First-principles data

Calculations on H-terminated Ge(110) (one H per top Ge atom) with 0.7 HCl per nm² adsorbed (A = 1.36 nm² per surface cell) with r²SCAN+rVV10 (remark: a rebuilt layer, which a real surface needn't reach; this method missed its lab check on level shifts) yield a valence-band maximum (VBM) of the upper half-slab on the absolute vacuum scale of -4.71 eV and a local LUMO energy in the slab's upper half (vacuum level as zero) of -3.67 eV.
Calculations on initially adsorbate-free p(2×2) buckled-dimer Si0.5Ge0.5(100), bearing 8.2 adsorbed H atoms per nm² (A = 1.23 nm² per surface cell) with r²SCAN+rVV10 (remark: a rebuilt layer, which a real surface needn't reach; one random arrangement of the alloy; this method missed its lab check on level shifts) yield a valence-band maximum (VBM) of the upper half-slab on the absolute vacuum scale of -5.07 eV and a local LUMO energy in the slab's upper half (vacuum level as zero) of -3.55 eV.
Calculations on F-adsorbed GaAs(110) (θ = 8.9 F/nm², initially adsorbate-free surface) (A = 1.35 nm² per surface cell) with HSE06//r²SCAN+rVV10 (remark: a rebuilt layer, which a real surface needn't reach; r2SCAN+rVV10 missed its lab check on level shifts) yield a valence-band maximum (VBM) of the upper half-slab on the absolute vacuum scale of -6.75 eV and a local LUMO energy in the slab's upper half (vacuum level as zero) of -5.03 eV.
Calculations on hexagonal La2O3(0001) with 3.3 HF nm⁻² adsorbed on the initially clean surface (A = 1.20 nm² per surface cell) with HSE06//r²SCAN+rVV10 (remark: a rebuilt layer, which a real surface needn't reach) yield a valence-band maximum (VBM) of the upper half-slab on the absolute vacuum scale of -5.12 eV and a local LUMO energy in the slab's upper half (vacuum level as zero) of -0.92 eV.
Calculations on initially adsorbate-free 4H-SiC(11-20) bearing 3.7 adsorbed HCl per nm² (A = 1.07 nm² per surface cell) with r²SCAN+rVV10 (remark: this method missed its lab check on level shifts) yield a valence-band maximum (VBM) of the upper half-slab on the absolute vacuum scale of -6.29 eV and a local LUMO energy in the slab's upper half (vacuum level as zero) of -4.25 eV.
With HSE06//r²SCAN+rVV10, we obtain for S-substituted anatase TiO2(001) (0.8 O per nm² replaced by S, starting from the bare surface) (A = 1.28 nm² per surface cell) (remark: the starting surface has a lower form) a valence-band maximum (VBM) of the upper half-slab on the absolute vacuum scale of -6.38 eV and a local LUMO energy in the slab's upper half (vacuum level as zero) of -4.37 eV.
Calculations on restructured clean m-ZrO2(001) after adsorption of 0.9 HCl molecules per nm² (A = 1.07 nm² per surface cell) with r²SCAN+rVV10 yield a valence-band maximum (VBM) of the upper half-slab on the absolute vacuum scale of -7.78 eV and a local LUMO energy in the slab's upper half (vacuum level as zero) of -3.23 eV.